Computed values

Q: What does PBE give for Ta$_2$GeSn (space group P$\bar{6}$m2)?
A: The density of states within about 0.2 eV of the Fermi level is 0.953 states/eV per atom.